With DFT (r2SCAN), we obtain for hexagonal Ga2AuMg6 (P-6) a density of 4.57 g/cm³, an energy above competing phases of 16 meV/atom, a cohesive energy of 2.42 eV/atom and a states at Fermi level of 0.34 per eV per atom. Calculations on monoclinic Cd2CuI5 (P2_1/m) with r²SCAN+rVV10 yield a density of 5.63 g/cm³ and a cohesive energy of 2.33 eV/atom. With DFT (r2SCAN), we obtain for orthorhombic Ni4Lu3Ca5 (Pmm2) a density of 4.95 g/cm³, a cohesive energy of 3.72 eV/atom and a states at Fermi level of 0.765 per eV per atom. With r²SCAN+rVV10, we obtain for Hg3Tl4 (I-43d) a density of 11.98 g/cm³, an energy above competing phases of 22 meV/atom, a cohesive energy of 1.66 eV/atom and a states at Fermi level of 0.48 per eV per atom. Calculations on CdGaAlTe4 (I-4) with r²SCAN+rVV10 yield a density of 5.36 g/cm³ and a cohesive energy of 3.07 eV/atom. Calculations on hexagonal RbF (rubidium fluoride) (P6_3/mmc) with DFT (r2SCAN) yield a density of 3.92 g/cm³ and a cohesive energy of 3.66 eV/atom. Measurements on RbF (Fm-3m) find a cohesive energy of 717 kJ/mol (heats of formation). Measurements on RbF (NaCl structure, Fm-3m) find a density of 3.844 g/cm³ (298 K, X-ray density, X-ray diffraction). With DFT (PBEsol), we obtain for hexagonal ZnRe (P-6m2) a density of 14.67 g/cm³ and a states at Fermi level of 0.55 per eV per atom. Calculations on LiMo6S8 (R-3) with DFT (r2SCAN) yield a density of 5.10 g/cm³, an energy above competing phases of 27 meV/atom, a cohesive energy of 4.82 eV/atom and a states at Fermi level of 0.52 per eV per atom. With r²SCAN+rVV10, we obtain for tetragonal HfSiS (P4/nmm) a density of 8.01 g/cm³, an energy above competing phases of -104 meV/atom, a cohesive energy of 6.16 eV/atom and a states at Fermi level of 0.12 per eV per atom. Calculations on YH3 (I4/mmm) with DFT (r2SCAN) yield a density of 4.45 g/cm³, a cohesive energy of 3.41 eV/atom and a states at Fermi level of 0.057 per eV per atom. Experiment gives YH3 (hexagonal close-packed) a density of 3.946 g/cm³ (X-ray density). With BEEF-vdW, we obtain for tetragonal Li2CaSiO4 (lithium calcium orthosilicate) (I-42m) a density of 2.83 g/cm³. Calculations on orthorhombic Co2MoU (P222_1) with DFT (r2SCAN) yield a density of 13.37 g/cm³, an energy above competing phases of 243 meV/atom, a cohesive energy of 4.96 eV/atom and a states at Fermi level of 1.00 per eV per atom. With r²SCAN+rVV10, we obtain for AuPH2 (R32) a density of 4.98 g/cm³, an energy above competing phases of 49 meV/atom and a cohesive energy of 3.03 eV/atom. Calculations on tetragonal SnZn2SiSb4 (I-4) with DFT (r2SCAN) yield a density of 5.39 g/cm³. Calculations on rhombohedral LaWN3 (lanthanum tungsten nitride) (R3c) with DFT (r2SCAN) yield a density of 9.34 g/cm³, an energy above competing phases of -93 meV/atom and a cohesive energy of 6.47 eV/atom. Calculations on orthorhombic ZnIBr3 (Fddd) with r²SCAN+rVV10 yield a density of 4.25 g/cm³, an energy above competing phases of 38 meV/atom and a cohesive energy of 2.09 eV/atom.